Formula & System & Method & Remark & Atoms-in-molecules (AIM) charge of the reacting Cu atom at the transition state [e] & Atoms-in-molecules (AIM) charge of the reacting C atom at the transition state [e] & Atoms-in-molecules (AIM) charge of the reacting H atom at the transition state [e] \\
\hline
pristine Cu(111) & reaction Ru(EtCp)2 → C14H17Ru* + H* (by C-H scission; Ru(EtCp)2 = bis(ethylcyclopentadienyl)ruthenium) at a full inhibitor layer of pyridine (bound by pyridine → C5H4N* + ½ H2; 4.7 per nm²), lateral cell area: 1.48 nm² & r2SCAN+rVV10 & the inhibitors move aside, over an unknown barrier & 0.21 & -0.18 & -0.15 \\